Crystal	Space group	System	Theory	Remark	Isotropic ¹⁸¹Ta hyperfine coupling a [MHz]
o-HfO2	No. 29	Zr-Ta pair (ZrHf–TaHf), charge -1, spin 1, about C1 symmetry, nucleus: Ta with 7 O at 2.12 to 2.30 Å, part of the defect and with the most spin	hybrid DFT (HSE06)	transition-metal guests' couplings missed their lab check; much of the isotropic part may be the PAW potential's error; the PAW potential made test molecules' isotropic parts too large; the electron may be partly the host's own; the orbital term is left out, and may be large; the isotropic part lacks core polarization; in a test radical the isotropic part was over 25% off the all-electron value	-446